When a substitutional gallium impurity at the titanium site in rutile (TiO2) (charge 0, spin 1/2, about C1 symmetry, nucleus: Ti with 6 O at 1.91 to 2.02 Å, 4.57 Å from the atom with the most spin) is calculated with HSE06, the principal value of A(⁴⁷Ti) with the smallest magnitude is -0.14 MHz, the ⁴⁷Ti hyperfine matrix eigenvalue with the second-largest absolute value is -0.15 MHz, the largest-magnitude principal value of the ⁴⁷Ti hyperfine tensor is -0.56 MHz and the core correction A1c to the isotropic ⁴⁷Ti HFCC is -0.01 MHz.